Calculated properties

We ran HSE06 on r²SCAN+rVV10 geometries on Y-for-Zr substitution at the (010)-plane 180° ferroelectric domain wall in o-phase (Pca2_1) ZrO2 (opposite tetragonal-mode signs in the two domains, no polar-layer offset (locally Pbca), q = -1, defect at nonpolar parent coordinates (0, 0, 0), 54 Å² of DW per defect, DW motion with O crossing the cation plane) (remark: not checked against measurements) and found that its barrier for the same area of wall without the defect is 0.768 eV.